Computed values

Q: What does r2SCAN+rVV10+SOC give for TiSnSi8C10 (space group R3m, No. 160) (remark: doubtful: the cell and its end members may not have kept one structure)?
A: The energy relative to the composition-weighted average of SnSi4C5 and TiSi4C5 in their R3m forms is 3.844 meV/atom.